{"formula": "Co4Pd3Pt3Ni2", "sg": "P1", "xc": "GGA-PBEsol", "volume per atom [Å³/atom]": 12.9}
{"formula": "Ca2Rh6B", "sg": "Fm-3m", "case": "(111) facet, 18.7 Å slab", "xc": "BEEF-vdW", "remark": "doubtful: it includes the strain energy of another functional's geometry", "surface formation energy [J/m²]": 1.45}